Simulation summary

V(O) in calcite-type gallium borate was studied in the study of a defect (r2SCAN, against HSE06's band edges), where its defect's formation energy in mid-gap, under the growth that favours it equals 2.37 eV. Nb4Ru5Sn4 (space group P-43m) was studied in DFT-r2SCAN, where its volume equals 18.6 Å³ per atom. Within DFT-PBEsol, CaN2Ti (space group Pmc2_1) is found to have a theoretical band gap of 1.47 eV. Within r2SCAN+D4, lithium hafnium chloride (space group R-3) is found to have a volume of 22.7 Å³ per atom. Bi10Rh9Zr10 (space group C222) was studied in DFT-r2SCAN, where its formation energy equals -0.77 eV per atom. A (001)-oriented surface of Ba6Cr5O24V (space group P2_1/m) (on: anion) was studied in r2SCAN+U, where its adsorption energy of H on an anion equals -2.89 eV. A (100)-oriented surface of Cu15O16 (space group C2/m) was studied in DFT-r2SCAN, where its work function equals 6.32 eV. The (11-20) surface of Sr3LuGaO6 (space group R-3c) was studied in DFT-r2SCAN, where its ionization potential equals 3.83 eV. hexavanadium tridecaoxide (space group C2/m) was studied in DFT-r2SCAN, where its shear modulus equals 74 GPa and its Young's modulus equals 196 GPa. Within DFT-r2SCAN, AlCaLi2LuMgN4 (space group Pc) is found to have a shear modulus of 109 GPa and a Young's modulus of 256 GPa. Within DFT-HSE06, Al16Ga8In7IrO48 (space group P1) is found to have a formation energy of -2.34 eV per atom. Al16CrPb7S16Se16 (space group P2) was studied in HSEsol, where its volume equals 23.8 Å³ per atom. Within DFT-r2SCAN, Cd3F6SSn (space group R3m) is found to have a density of 5.96 g/cm³, an energy above competing phases of 68 meV/atom and a cohesive energy of 3.43 eV/atom. CoNi2 (space group R-3m) was studied in DFT-r2SCAN, where its net magnetic moment equals 1.11 μB per atom. As3Ga3MgTe (space group R3m) was studied in r2SCAN+rVV10, where its net magnetic moment equals 0.00 μB per atom. Within r2SCANh, LaGa26As27 (space group F-43m) is found to have a theoretical band gap of 1.36 eV.